DFT results

OH-terminated anatase TiO2(001) (4.7 terminal OH nm⁻²), surface Ti atom (bonded to 5 O, and to Br of the adsorbate; 1.6 Å below the adsorbate-free surface's top heavy atom; one of 4 alike) beside intact adsorbed HfBr4, at a coverage of 0.78/nm² | r2SCAN ΔSCF on r2SCAN+rVV10 geometries (remark: its lab check passed, but had no case like this; the real surface's full reconstruction is left out; less sure for a transition metal in a compound) | initial-state contribution to the Ti 2p3/2 core-level shift relative to the substrate peak -0.51 eV